B–Cl bond cleavage in adsorbed BCl on Mo(321), leaving B* and Cl* by r2SCAN+rVV10//rev-vdW-DF2 (remark: the same calculation in rev-vdW-DF2 missed its lab check) => Ea from the adsorbed reactant 0.00 eV
reaction Al(acac)(CH3)* → Al(acac)* + CH3* on Al/Ni-terminated NiAl(110), acac: acetylacetonate by r2SCAN+rVV10//rev-vdW-DF2 (remark: the same calculation in rev-vdW-DF2 missed its lab check) => Ea from the adsorbed reactant 0.87 eV